Task: estimate the r²SCAN result for AuMgO2 (#2).
Answer: mh* at 10° from [110] 0.29 m_e, mh* at 26° from [101] 1.1 m_e and mh* at 11° from [011] 3.0 m_e

Q: What does r²SCAN give for ZnPdRhY (#216)?
A: The heat of formation is -0.7 eV per atom.

Q: What does r²SCAN give for TaNb3Ni2 (Fmm2)?
A: The width of the hyperbolic region is 0.00 eV and the mean imaginary dielectric constant ε₂ due to interband transitions at wavelengths of 800 to 2500 nm is 59.

Task: estimate the r2SCAN+U result for Ni6(P3O10)(P2O7)2 (P21/m).
Answer: n(Ni 3d) per atom summed over filled states 8.1, Ni 3d-band center vs. EF (occupied states) -2.56 eV, n(P 3p) per atom summed over filled states 1.1, P 3p-band center vs. EF (occupied states) -5.75 eV, n(O 2p) per atom summed over filled states 5.1 and O 2p-band center vs. EF (occupied states) -3.35 eV

Task: estimate the r2SCAN+rVV10 result for SnPb2BaBr8 (#10).
Answer: theoretical direct gap Eg^dir 2.76 eV and theoretical electronic band gap Eg with SOC included 2.02 eV

Q: What does r2SCAN+U give for CoMgTeO6 (#163)?
A: The maximum integrated spin magnetization within an atomic sphere is 0.93 μ_B.

Task: estimate the r2SCAN+rVV10 result for Sr2SnO8H8 (#14).
Answer: first-order pressure coefficient of the electronic gap 75.4 meV/GPa, theoretical band gap volume deformation potential -4.28 eV, theoretical direct band gap deformation potential ∂Eg,dir/∂ln V -4.00 eV and bulk modulus of elasticity 56.8 GPa

Task: estimate the r²SCAN result for AlAu4Mg2Ca (#166).
Answer: modulus of rigidity (G) 27.1 GPa, Young's modulus (Y) 71.7 GPa, Poisson's ratio σ 0.32, mass per unit volume 9.77 g/cm^3, bulk modulus of elasticity 59.5 GPa and universal anisotropy index A^U 1.9

Q: What does r²SCAN give for RhPt2S4 (#74)?
A: The bare conduction-electron plasma energy Ep is 2.63 eV, the lowest principal unscreened plasma frequency is 2.54 eV, the lowest volume plasmon energy Ep is 22.05 eV, the solar-weighted absorptance of an optically thick sample is 52 %, the daylight transmittance of a 10 nm film is 23 % and the width of the hyperbolic region is 0.00 eV.

Q: What does r²SCAN give for Ni9CeSi2 (#141)?
A: The heat of formation is -0.5 eV per atom.

Task: estimate the r2SCAN+U+rVV10 result for Au2CoF8 (#12).
Answer: DOS at EF with SOC 0.16 per eV per atom

Q: What does r²SCAN give for Pd12Mg3Te (#123)?
A: The ε2^inter(3 eV) is 11 and the ε2^inter(5 eV) is 4.9.